orthorhombic Al2SbAs (120) surface (Pmn21, no. 31)
functional: r²SCAN+rVV10
surface formation energy: 0.7 J m⁻²

orthorhombic NiScNd (001) surface (Pnma, no. 62), non-spin-polarized
functional: r²SCAN+rVV10
workfunction: 2.6 eV

tetragonal In8Zn6PbSe20 (I-4, no. 82)
functional: r2SCAN
magnetic moment per atom: 0.0 μB per atom

tetragonal Pt14La5B6 (P4/mmm, no. 123)
functional: r2SCAN
crystal density: 13.81 g/cm^3
cohesive energy: 6.28 eV per atom
DOS at E_F: 0.435 per eV per atom

triclinic Sn5Be8Se10Cl16 (P-1, no. 2)
functional: r2SCAN
ε_∞ (r2SCAN): 3.96

cubic Zn3Si5C2N6 (I-43m, no. 217)
functional: r2SCAN
modulus of rigidity: 137 GPa
tensile modulus: 340 GPa

orthorhombic GaNH2F2 (Pnma, no. 62)
functional: vdW-DF3-opt2
magnetic moment per atom: 0.0 μB per atom

hexagonal iron(III) tellurite (P63/m, no. 176)
functional: r2SCAN
crystal density: 4.95 g/cm^3
energy relative to competing phases: 30 meV per atom
cohesive energy: 4.23 eV per atom

trigonal Mg9Sc9KB30 (P31m, no. 157)
functional: r²SCAN+rVV10
Wulff-averaged surface energy: 0.76 J m⁻²
proportion of the equilibrium particle surface occupied by the dominant facet type: 77 %
equilibrium crystal shape (ECS) flatness: 6.04
elongation ratio of the Wulff shape: 1
equilibrium crystal shape (ECS) sphericity Ψ: 0.56
formation energy of a 5 nm nanoparticle: -0.414 eV per atom

KLiBaCaH6 (F-43m), (110) surface
functional: r2SCAN
surface formation energy: 0.4 J m⁻²

orthorhombic Ga3Pt5 (211) surface (Pmma, no. 51)
functional: r2SCAN
workfunction: 4.9 eV

monoclinic Ti2Zr4La2N9 (C2/m, no. 12)
functional: r2SCAN
cell volume per atom: 13 Å³ per atom